DFT results

formula  symmetry  case  functional  remark  result
BiLa3S6  P21/m  -  the study of doping limits (r²SCAN, against HSE06's band edges)  -  EF − EV at the p-type doping limit 0.68 eV; n-type pinning energy below the CBM 0.106 eV
PtGd2  Pnma  -  DFT (r2SCAN)  -  compression modulus 70 GPa
niobium gallium carbide MAX phase  -  -  DFT (r2SCAN)  -  orientationally averaged coefficient of linear thermal expansion αL at 300 K from fully quasiharmonic r²SCAN calculations 7.1 10⁻⁶/K; r²SCAN fraction of the positive part of CTE(300 K) compensated by modes with γi < 0 0.00 %
Zr4N3  C2/m  -  DFT (r2SCAN)  -  G-modulus 111 GPa; modulus of elasticity 284 GPa
BaAs3  C2/m  -  DFT (r2SCAN)  -  average volume per atom 28.1 Å3/atom
Pb4GeTeS4  R3m  (11-20)-oriented surface  r²SCAN+rVV10  -  surface energy γ 0.55 J m⁻²
NiGe64  R-3m  B_i  DFT (r2SCAN)  with the framework broken  B binding energy (one added atom) -3.14 eV
Th2C  R-3m  (10-17)-oriented surface  vdW-DF3-opt2  -  work function φ 3.15 eV
InBa2O3Cl  P4/nmm  -  DFT (r2SCAN)  -  net magnetic moment μ 0.00 μB per atom
Rh48W23V  Pm  -  DFT (r2SCAN)  -  theoretical density 14.92 g cm⁻³; decomposition energy ΔEd (compound minus competing phases) 0 meV atom⁻¹; cohesive energy Ec 6.51 eV atom⁻¹; density of states at the Fermi level 0.44 per eV per atom
Ru2Ta  Pnma  -  DFT (r2SCAN)  -  G-modulus 120 GPa; modulus of elasticity 314 GPa
Pr2NdSi2  P4/mbm  (310) surface  DFT (r2SCAN)  -  work function φ 3.17 eV